DFT results

SevenNet-0 (machine-learned potential) predicts that PbZrO3 (Amm2) has a total energy with respect to the Pbam structure of 6.19 meV atom⁻¹.
LDA predicts that Sr2Mn2O5 (P4/mmm) (P4/mmm before relaxation) (remark: not the ground state; doubtful: it includes the strain energy of another functional's geometry) has a total energy with respect to the Pbam structure of 7.47 meV atom⁻¹.